{"formula": "MgCuSe2", "sg": "Cm, no. 8", "xc": "r2SCAN", "lowest optical-branch frequency at the BZ center (negative for an imaginary mode) [1/cm]": 49.26}
{"formula": "Cd2SnGeP4", "sg": "I-4, no. 82", "case": "+3.6% (100) biaxial strain", "xc": "PBEsol", "lowest optical-branch frequency at the BZ center (negative for an imaginary mode) [1/cm]": 59.87}
{"formula": "La2PtCu", "sg": "Amm2, no. 38", "case": "-3.6% (100) biaxial strain, out-of-plane dimension fixed", "xc": "HSE06", "lowest optical-branch frequency at the BZ center (negative for an imaginary mode) [1/cm]": 75.61}
{"formula": "Ca4As2HBr", "sg": "R-3m, no. 166", "xc": "PET-OMAD-S (machine-learned potential)", "lowest optical-branch frequency at the BZ center (negative for an imaginary mode) [1/cm]": 51.94}
{"formula": "SrAg2SnGe", "sg": "Imm2", "xc": "r2SCAN", "lowest optical-branch frequency at the BZ center (negative for an imaginary mode) [1/cm]": 60.92}
{"formula": "Y6SnGeC2", "sg": "Fm-3m, no. 225", "xc": "PBEsol", "lowest optical-branch frequency at the BZ center (negative for an imaginary mode) [1/cm]": 50.37}
{"formula": "Al2CS", "sg": "I-42d", "xc": "MACE-MPA-0 (machine-learned potential)", "lowest optical-branch frequency at the BZ center (negative for an imaginary mode) [1/cm]": 148.3}
{"formula": "InAuCu2Sn8", "sg": "I4/mmm", "xc": "MACE-MPA-0 (machine-learned potential)", "lowest optical-branch frequency at the BZ center (negative for an imaginary mode) [1/cm]": 29.61}
{"formula": "YGaAl2N4", "sg": "Pmm2", "case": "+3.6% uniaxial strain along [010], other dimensions held", "xc": "PBEsol", "lowest optical-branch frequency at the BZ center (negative for an imaginary mode) [1/cm]": 128.2, "mean electronic dielectric constant ε∞": 6.071, "orientationally averaged refractive index in the long-wavelength limit": 2.464}
{"formula": "Ga4Al3N3Sb4", "sg": "R3m, no. 160", "xc": "r2SCAN", "lowest optical-branch frequency at the BZ center (negative for an imaginary mode) [1/cm]": 28.92}
{"formula": "SnGe3S2Se6", "sg": "Pm, no. 6", "xc": "r2SCAN+D3(BJ)", "lowest optical-branch frequency at the BZ center (negative for an imaginary mode) [1/cm]": 23.58}
{"formula": "PbSi3Ge4", "sg": "R3m", "case": "-0.75% biaxial strain in the (0001) plane", "xc": "PET-MAD-S 1.6 (machine-learned potential)", "lowest optical-branch frequency at the BZ center (negative for an imaginary mode) [1/cm]": 36.20}
{"formula": "HfV2C3", "sg": "P-3m1, no. 164", "xc": "SevenNet-l3i5 (machine-learned potential)", "lowest optical-branch frequency at the BZ center (negative for an imaginary mode) [1/cm]": 134.0}
{"formula": "Sc2RuIn", "sg": "P4/mmm, no. 123", "case": "1.5 GPa", "xc": "PBEsol", "lowest optical-branch frequency at the BZ center (negative for an imaginary mode) [1/cm]": 112.2}
{"formula": "RuPtO4", "sg": "Cmmm, no. 65", "xc": "optPBE-vdW", "lowest optical-branch frequency at the BZ center (negative for an imaginary mode) [1/cm]": -41.39}
{"formula": "InGaSSe2", "sg": "Cc, no. 9", "xc": "r2SCAN", "lowest optical-branch frequency at the BZ center (negative for an imaginary mode) [1/cm]": 50.46, "mean electronic dielectric constant ε∞": 6.307, "orientationally averaged refractive index in the long-wavelength limit": 2.511}
{"formula": "V3Al", "sg": "Pm-3n, no. 223", "case": "uniaxial strain ∥ [110]: +1.5%", "xc": "MACE-MPA-0 (machine-learned potential)", "lowest optical-branch frequency at the BZ center (negative for an imaginary mode) [1/cm]": 78.51}
{"formula": "Zn2SnSiN4", "sg": "Pm, no. 6", "xc": "PET-OMAD-S (machine-learned potential)", "lowest optical-branch frequency at the BZ center (negative for an imaginary mode) [1/cm]": 93.69}
{"formula": "Mg2SnGeP4", "sg": "I-4, no. 82", "xc": "r2SCAN", "lowest optical-branch frequency at the BZ center (negative for an imaginary mode) [1/cm]": 101.4, "orientation-averaged phonon thermal conductivity at 300 K [W/(m K)]": 18.18, "lattice thermal conductivity perpendicular to the c axis at 300 K [W/(m K)]": 17.56, "c-axis phonon thermal conductivity κph at T = 300 K [W/(m K)]": 19.44, "lattice thermal conductivity (κxx + κyy + κzz)/3 at 300 K with one isotope per element [W/(m K)]": 19.21}
{"formula": "Sc4GaN5", "sg": "Immm", "xc": "r2SCAN", "lowest optical-branch frequency at the BZ center (negative for an imaginary mode) [1/cm]": 43.15}
{"formula": "TaWSi2C4", "sg": "P3m1, no. 156", "xc": "HSE06", "lowest optical-branch frequency at the BZ center (negative for an imaginary mode) [1/cm]": 76.66}
{"formula": "NbIrCuAl", "sg": "F-43m, no. 216", "xc": "HISS", "lowest optical-branch frequency at the BZ center (negative for an imaginary mode) [1/cm]": 109.2}
{"formula": "CaVZnF6", "sg": "P312, no. 149", "case": "constrained to the SrVZnF6 lattice", "xc": "r2SCAN", "lowest optical-branch frequency at the BZ center (negative for an imaginary mode) [1/cm]": 132.9}
{"formula": "Mg2ZnN2", "sg": "C2/m, no. 12", "xc": "PBEsol", "lowest optical-branch frequency at the BZ center (negative for an imaginary mode) [1/cm]": 106.9}
{"formula": "PdAuAgIn2", "sg": "P3m1, no. 156", "xc": "HSE06", "lowest optical-branch frequency at the BZ center (negative for an imaginary mode) [1/cm]": 50.24}
{"formula": "TiNb2Rh3", "sg": "P4/mmm, no. 123", "xc": "PBEsol", "lowest optical-branch frequency at the BZ center (negative for an imaginary mode) [1/cm]": 85.82}
{"formula": "CsBrF2", "sg": "R-3m, no. 166", "xc": "PET-MAD-S 1.6 (machine-learned potential)", "lowest optical-branch frequency at the BZ center (negative for an imaginary mode) [1/cm]": 72.64}
{"formula": "Ba3Sb2O8", "sg": "R-3m", "case": "+1.2% biaxial strain in the (0001) plane", "xc": "r2SCAN", "lowest optical-branch frequency at the BZ center (negative for an imaginary mode) [1/cm]": -49.68}
{"formula": "SrLaCu2Sb2", "sg": "P-3m1, no. 164", "xc": "PBEsol", "lowest optical-branch frequency at the BZ center (negative for an imaginary mode) [1/cm]": 75.96, "phonon-limited basal-plane resistivity at 300 K [micro-ohm cm]": 43.51, "e-ph resistivity at 300 K (I ∥ c) [micro-ohm cm]": 252.1, "electron-phonon coupling parameter": 0.289, "conduction-electron mean free path at 300 K [nm]": 5.482}
{"formula": "ScAlN2", "sg": "Pmm2", "xc": "PBEsol", "lowest optical-branch frequency at the BZ center (negative for an imaginary mode) [1/cm]": 160.1}
{"formula": "La2BiO2", "sg": "I4/mmm, no. 139", "xc": "HSE12s", "lowest optical-branch frequency at the BZ center (negative for an imaginary mode) [1/cm]": 57.11}
{"formula": "TaFeRh2", "sg": "P4/mmm, no. 123", "case": "constrained to the TaRuRh2 lattice", "xc": "HSE06", "remark": "doubtful", "lowest optical-branch frequency at the BZ center (negative for an imaginary mode) [1/cm]": 85.55}